Computed values

With r2SCAN+rVV10, we obtain for a gain peak (mostly the O-H stretch of hydrogen-bonded OH bonded to Si; the higher in wavenumber of 2 such) in the infrared difference spectrum (after less before, reacting groups only, field normal to the surface, 20 cm-1 line width) of the step O-H* + Mo(NMe2)4 → O-Mo(NMe2)3* + HNMe2 on α-cristobalite SiO2(101) slab bearing 4.9 single silanols (≡Si-OH) per square nanometer of surface (A_cell = 1.6 nm²) (remark: not checked against measurements; the product may have lower forms) an infrared intensity gained (per cell, as that of one line of the same height) of 13 km/mol.